Calculated properties

TiVO4 (C2221), (110) surface, 13.8 Å film
functional: r²SCAN+D3(BJ)
magnetic moment: 0.17 μB per atom

MnPtSe4 (C2/m), sheet, 2 layers
functional: rev-vdW-DF2+U
remark: not the ground state
magnetic moment: 0.50 μB per atom

TiCo$_{2}$Al$_{2}$(11-20) (R3m), t$_{film}$ = 8.2 Å
functional: BLYP
remark: doubtful: the cells may differ in a second way, such as a distortion that only some of them made, so their differences needn't come from the stated change
magnetic moment: 0.12 μB per atom

Fe$_{5}$CoAl$_{6}$ (Cmmm)
functional: r²SCAN+rVV10
magnetic moment: 0.46 μB per atom

La3Cu2Sn2 (Immm)
functional: HSE06 hybrid DFT
magnetic moment: 0.13 μB per atom

CuFeSb(11-20) (R3m), t$_{film}$ = 8.1 Å
functional: r2SCAN meta-GGA
magnetic moment: 0.98 μB per atom

Cr$_{2}$TeO$_{6}$, (001) thin film, roughly 9 Å in thickness, outermost O sites occupied by Se
functional: rMGGAC
remark: doubtful
magnetic moment: 0.03 μB per atom

KNaGdTaO$_{5}$(100) (P4/nmm), t$_{film}$ = 11.3 Å
functional: r2SCAN meta-GGA
magnetic moment: 0.78 μB per atom